Computed values

compound; space group; system; functional; result
Ti6CuGa2; P-62m; -; GGA-PBEsol; "density of states within about 0.2 eV of the Fermi level 1.103 states/eV per atom; shear modulus (Hill average) 64.44 GPa; Young's modulus (Hill average) 166.5 GPa; elastic constant C11 221.1 GPa; elastic constant C12 96.25 GPa; elastic constant C13 94.06 GPa"
Pd2P; #225; -; HSE06; "density of states within about 0.2 eV of the Fermi level 0.521 states/eV per atom; mean Fermi velocity 7.589 10⁵ m/s"
Ca3Mg4; P63/m; (10-10) surface, 8.1 Å film; TM; density of states within about 0.2 eV of the Fermi level 0.884 states/eV per atom
CrTl2F6; #164; -; WC; "density of states within about 0.2 eV of the Fermi level 0.746 states/eV per atom; spin polarisation near the Fermi level 100 %; largest spin moment on one atom 1.905 μB"